Calculated properties

We ran r2SCAN+rVV10 on Cl₂Rh₂SSe [Cm, No. 8] and found that its effective mass of electrons is 0.65 m_e.